Within PBE+D3(BJ), ZnSiN₂ (zinc silicon nitride) (R3m) ((0001) biaxial strain, ε = -0.75%) is found to have a lattice constant a of 3.034 Å, a lattice constant c of 15.65 Å, a density of 4.848 g/cm³, a mean distance to the nearest neighbour of 1.775 Å, a shortest distance from Si to its first shell of neighbours of 1.649 Å and a longest distance from Si to its first shell of neighbours of 1.649 Å.
ZnO (F-43m) (+2.4% biaxial strain in the (001) plane, other dimensions held) was studied in DFT (r2SCAN), where its computed smallest direct gap equals 1.045 eV. As measured, unstrained ZnO (zinc blende, F-43m) has a band gap of 3.27 eV.
Within DFT-PBE, hexagonal yttrium oxide sulfide is found to have a volume of 17 Å³/atom.
NiAs-type palladium antimonide ((0001) biaxial strain, ε = +1%) was studied in DFT (LDA), where its computed band gap equals 0.0 eV. Experimentally, unstrained PdSb (B8_1, P63/mmc) has a band gap of 0 eV (a metal, no gap).
CuAl (Pm-3m) was studied in DFT-PBEsol (remark: without LO-TO splitting), where its highest zone-center phonon equals 254 cm-1.
Al₃BN₂P₂ (P4̄m2) was studied in DFT (r2SCAN), where its formation energy equals -0.9 eV/atom.
wurtzite indium(III) nitride (P6₃mc) ((0001) biaxial strain, ε = -1.2%) was studied in PET-OMat-S (machine-learned potential), where its energy relative to the unstrained cell equals 3.434 meV/atom and its mean in-plane stress, positive in tension equals -2.936 GPa.
Within DFT (r2SCAN), ordered AlP₀.₅As₀.₅ (P3m1) ((112̄0) plane strained biaxially by +2.4%, remaining dimensions unchanged) is found to have a computed smallest direct gap of 2.271 eV.
L12 TiRh₃ was studied in DFT-PBE, where its density of states within about 0.2 eV of the Fermi level equals 0.918 states/eV per atom and its mean Fermi velocity equals 4.023 10⁵ m/s.
BN (boron nitride) (P6̄m2) ((0001) plane strained biaxially by -4.5%, remaining dimensions unchanged) was studied in DFT (r2SCAN), where its electron effective mass equals 0.69 m_e.
TiNbMoAl₅ (P4/mmm) was studied in DFT-PBEsol, where its density of states within about 0.2 eV of the Fermi level equals 0.587 states/eV per atom.
NaCl-type rubidium hydride was studied in DFT-PBEsol, where its hole mass (harmonic mean over directions) equals 0.826 m_e, its shear modulus (Hill average) equals 9.13 GPa, its Young's modulus (Hill average) equals 22.02 GPa, its elastic constant C11 equals 28.35 GPa, its elastic constant C12 equals 4.55 GPa and its elastic constant C44 equals 7.64 GPa.